{"formula": "amorphous TiO2 with 4.1 OH/nm²", "case": "reaction Mo(CO)6 → Mo(CO)5* + CO, 1.46 nm² supercell", "xc": "r2SCAN+rVV10", "remark": "one patch of a glass that a learned potential made", "Mo–O separation at the saddle point for the bond that forms [Å]": 2.76, "d_TS(Mo–C) of the bond cleaved in the reaction [Å]": 2.76, "lower limit on the imaginary-mode wavenumber at the TS [cm⁻¹]": 127, "zero-point vibrational energy (ZPVE) correction to the transition-state energy vs separated reactants [eV]": -0.01}
{"formula": "(101) surface of α-cristobalite SiO2 with 4.9 Si–H bonds per nm²", "case": "reaction MoOCl4 → MoOCl4* (with its Mo=O added across a bond of the surface's Si, which opens), 1.63 nm² supercell", "xc": "r2SCAN+rVV10", "Mo–O separation at the saddle point for the bond that forms [Å]": 2.16, "O–Si separation at the saddle point for the bond that forms [Å]": 1.77, "d_TS(O–Si) of the bond cleaved in the reaction [Å]": 1.98, "lower limit on the imaginary-mode wavenumber at the TS [cm⁻¹]": 79}
{"formula": "amorphous Al2O3 with 7.2 OH/nm²", "case": "reaction MoOF4 → MoOF3* + F* (with one of the surface's OH pulled off it and onto the Mo), 1.11 nm² supercell", "xc": "r2SCAN+rVV10", "remark": "one patch of a glass that a learned potential made; the slab has a lower form", "Mo–O separation at the saddle point for the bond that forms [Å]": 1.97, "F–Al separation at the saddle point for the bond that forms [Å]": 1.83, "d_TS(Mo–F) of the bond cleaved in the reaction [Å]": 2.15, "lower limit on the imaginary-mode wavenumber at the TS [cm⁻¹]": 29}
{"formula": "amorphous HfO2 with 6.7 OH/nm²", "case": "reaction MoO2Cl2 → MoO2Cl* + Cl*, 1.19 nm² supercell", "xc": "r2SCAN+rVV10", "remark": "one patch of a glass that a learned potential made; other bonds change too; the saddle may be that of another motion", "Mo–O separation at the saddle point for the bond that forms [Å]": 1.78, "Cl–Hf separation at the saddle point for the bond that forms [Å]": 2.58, "d_TS(Mo–Cl) of the bond cleaved in the reaction [Å]": 3.08, "lower limit on the imaginary-mode wavenumber at the TS [cm⁻¹]": 218}
{"formula": "bare Ir(111) surface", "case": "reaction MoO2Cl2 → MoOCl2* + O* (dissociative adsorption), 1.02 nm² surface cell", "xc": "r2SCAN+rVV10", "TS bond length of the Mo–O bond that is cleaved [Å]": 2.34, "lower bound on ν‡ (imaginary mode, absolute value) [cm⁻¹]": 103}
{"formula": "model of the native oxide film on cobalt, wurtzite CoO(0001) with bridging OH at a surface density of 5.7 nm⁻²", "case": "reaction Mo(NMe2)4 → Mo(NMe2)3* + NMe2* (with further changes of bonds; Mo(NMe2)4 = tetrakis(dimethylamido)molybdenum), 1.40 nm² supercell", "xc": "r2SCAN+rVV10", "Mo–O separation at the saddle point for the bond that forms [Å]": 2.09, "N–Co separation at the saddle point for the bond that forms [Å]": 2.05, "d_TS(Mo–N) of the bond cleaved in the reaction [Å]": 2.99, "lower limit on the imaginary-mode wavenumber at the TS [cm⁻¹]": 87}
{"formula": "Ru(0001) with O adatoms occupying 25% of the hcp hollow sites in a (2×2) array", "case": "reaction MoOCl4 → MoCl4* + O*, 1.01 nm² supercell", "xc": "r2SCAN+rVV10", "d_TS(Mo–O) of the bond cleaved in the reaction [Å]": 2.62, "lower limit on the imaginary-mode wavenumber at the TS [cm⁻¹]": 217}
{"formula": "unpassivated a-InGaZnO4 surface", "case": "reaction MoO2Cl2 → MoO2Cl* + Cl* (dissociative adsorption), 1.16 nm² supercell", "xc": "r2SCAN+rVV10", "remark": "one patch of a glass that a learned potential made", "saddle-point distance R(Mo···O) of the bond formed in the reaction [Å]": 2.21, "saddle-point distance R(Cl···Zn) of the bond formed in the reaction [Å]": 2.73, "TS bond length of the scissile Mo-Cl bond [Å]": 3.13}
{"formula": "hydroxylated monoclinic ZrO2(-111), with 4.5 bridging OH per nm²", "case": "reaction MoOF4 → MoOF3* + F*, 1.33 nm² cell", "xc": "r2SCAN+rVV10", "Mo–O separation at the saddle point for the bond that forms [Å]": 1.89, "F–Zr separation at the saddle point for the bond that forms [Å]": 1.95, "d_TS(Mo–F) of the bond cleaved in the reaction [Å]": 3.17, "lower limit on the imaginary-mode wavenumber at the TS [cm⁻¹]": 24}